r²SCAN with HSE06's shift run on amorphous Ge₄₀S₃₂Se₂₈ (remark: a learned potential made the glass) finished: refractive index at 1550 nm = 2.684
r²SCAN with HSE06's shift run on amorphous Se₆₆Sb₂₄Ge₁₀ (remark: a learned potential made the glass) finished: refractive index at 1550 nm = 2.977
r²SCAN with HSE06's shift run on amorphous S₅₄Ge₃₂Sn₁₄ (remark: a learned potential made the glass) finished: refractive index at 1550 nm = 2.890
r²SCAN with HSE06's shift run on amorphous Ge₃₇S₃₀Ga₂₀Te₁₃ (remark: a learned potential made the glass) finished: refractive index at 1550 nm = 3.553